Simulation summary

triclinic Hf2ZrTiCl16 (P1, No. 1) | DFT-LDA (remark: doubtful: it includes the strain energy of another functional's geometry) | energy of mixing from HfZrCl8 and HfTiCl8 in the P-1 structure: 0.573 meV/atom